Ta₂WGe₃Si₃ (C2, monoclinic), neutral Si on the Ge site (Si_Ge) (14-fold site), supercell size: 27 atoms, reference: pure elements
functional: r²SCAN
E_form: -0.53 eV

Ge3Sn5 (I-42m)
functional: SevenNet-l3i5 (machine-learned potential)
formation enthalpy: 0.02 eV atom⁻¹

Cd₅ZnS₂Se₄ (P31m, trigonal), neutral S on the Cd site (S_Cd) (next to 1 S and 3 Se), 36 atoms/cell
functional: GW (G0W0@r2SCAN)
computed largest E_g near the Fermi energy: 1.067 eV
computed energy separation between the highest filled and lowest empty states: 1.067 eV

K₄AgCl₅(100) (I4, tetragonal), 4.8 Å thick film
functional: N12-SX
CBM depth below vacuum: 1.62 eV

HgSe (Pmmn)
functional: r²SCAN
remark: doubtful: it includes the strain energy of another functional's geometry
formation enthalpy: -0.17 eV atom⁻¹
lab value: HgSe (F-43m): formation enthalpy = -43.3 kJ/mol

Cs₂KIrH₆ (Fm3̄m, cubic)
functional: PET-MAD-S 1.6 (machine-learned potential)
average volume per atom: 17.6 Å³/atom

K₂SnZrSe₄ (P2/m, monoclinic), neutral missing Se atom (v_Se) (next to 3 K, 1 Sn and 2 Zr), 32 atoms/cell
functional: r²SCAN
average nearest-neighbor outward relaxation at the defect site: 0.021 Å
maximum atomic displacement in the host lattice: 0.628 Å

PtNi2Si3 (R3m), Al substituting for Si (site 1 of 3), 1 in 12
functional: v2-sregTM
average DOS within approximately ±0.4 eV of the Fermi level: 0.401 states/eV per atom

NaPdO₆I (P312, trigonal)
functional: HSE
a: 5.098 Å
unit-cell edge length c: 5.217 Å

Ca₂N₂S(010) (C2/c, monoclinic), 5.8 Å thick film
functional: TM
average DOS within approximately ±0.2 eV of the Fermi level: 0.502 states/eV per atom

MgPb₂SnSe₄ (C2/m, monoclinic)
functional: GGA-PBEsol
remark: doubtful: the gap is so narrow that the bands may be inverted
hole effective mass (harmonic mean over directions): 0.145 m_e

Ba₃CaMg₄P₄H₄ (I4mm, tetragonal)
functional: AM05
remark: doubtful: it includes the strain energy of another functional's geometry
energy relative to the composition-weighted average of BaMgPH and CaMgPH in their P4/nmm forms: 8.637 meV per atom

Sn2Ge6Se7Te (Cm), Al substituting for Ge (site 1 of 5), 1 in 12
functional: r2SCAN+rVV10
substitutional energy: -0.34 eV

VOF₃ (P2₁/c, monoclinic), freestanding sheet, 1 monolayer
functional: DFT-LDA
valence band maximum below the vacuum level: 9.93 eV

VWMoRu (F-43m), (110) surface, 6.5 Å film
functional: r²SCAN
surface energy: 2.97 J/m^2

Hf3N4 (R-3m), (10-11) surface, 14.6 Å film
functional: HSE
computed E_gap: 1.90 eV
lab value: bulk Hf3N4 (cubic (c-Hf3N4), I-43d): band gap = 1.8 eV